Simulation summary

r2SCAN run on AlSb (F-43m), neutral Sb vacancy, 54-atom cell (remark: doubtful: the moment doesn't fit the electron count, so bands are partly filled on this k-mesh) finished: calculated widest gap near the Fermi level = 0.202 eV, calculated gap between filled and empty levels = 0.000 eV [measured: undoped AlSb (F-43m): band gap = 1.58 eV (indirect)]